DFT results

| compound | symmetry | theory | result |
|---|---|---|---|
| CsIn3O5 | Pnma | r2SCAN meta-GGA | bulk elastic modulus 88 GPa |
| tetragonal Pd₇BiSb₂ | I4/mmm | r2SCAN meta-GGA | real part of the dielectric constant at a wavelength of 633 nm -5.4; ε″(633 nm) 15 |